| Compound | Symmetry | Method | Bulk modulus B [GPa] |
|---|---|---|---|
| barium platinum oxide Ba<sub>2</sub>Pt<sub>3</sub>O<sub>8</sub> | #12 | DFT (r2SCAN) | 116 |
| magnesium iridium boride Mg<sub>10</sub>Ir<sub>19</sub>B<sub>16</sub> | #217 | DFT (r2SCAN) | 213 |
| zirconium copper silicide Zr<sub>3</sub>Cu<sub>2</sub>Si<sub>4</sub> | #12 | DFT (r2SCAN) | 150 |
| intermetallic LaZnAl | #44 | DFT (r2SCAN) | 57 |
| ScHf2P | Cmcm | DFT (r2SCAN) | 117 |
| rubidium silver hafnium telluride Rb<sub>2</sub>Ag<sub>2</sub>HfTe<sub>4</sub> | #21 | r2SCAN+rVV10 | 23 |
| As1 F6 Hg2 | #12 | r2SCAN+rVV10 | 26 |
| hafnium titanium nitride HfTi<sub>3</sub>N | #31 | DFT (r2SCAN) | 143 |
| intermetallic Au<sub>2</sub>MnAl | #123 | DFT (r2SCAN) | 133 |
| Ca2Pd2Cu | Immm | DFT (r2SCAN) | 73 |
| Cu2InBS4 | I-4 | DFT (r2SCAN) | 92 |
| magnesium hafnium nitride MgHfN<sub>2</sub> | #62 | DFT (r2SCAN) | 166 |
| intermetallic Sc<sub>8</sub>FeSn<sub>2</sub> | #71 | DFT (r2SCAN) | 68 |
| intermetallic V<sub>8</sub>Cr<sub>2</sub>Ir | #12 | DFT (r2SCAN) | 231 |
| intermetallic La<sub>6</sub>RuRh<sub>2</sub>Ir | #146 | DFT (r2SCAN) | 53 |
| vanadium tungsten silicide V<sub>3</sub>W<sub>3</sub>Si<sub>2</sub> | #155 | DFT (r2SCAN) | 256 |